DFT results

MnFeNi6 (P4/mmm), +2% biaxial strain in the (001) plane by LAK => net magnetic moment μ 1.4 μB/atom
cuprite-type silver(I) oxide, sheared by +2.4% between the [001] and [110] axes by PBE => lowest q = 0 optical phonon frequency ν_opt (minus sign if imaginary) 38.94 cm-1